DFT results

crystal	symmetry	system	functional	density of states within about 0.4 eV of the Fermi level [states/eV per atom]	largest spin moment on one atom [μB]	energy relative to the parallel start [meV per Fe atom]
rhombohedral scandium iron germanide ScFe₆Ge₄	R3̄m	120° magnetic order	GGA-PBEsol	1.228	1.423	157.6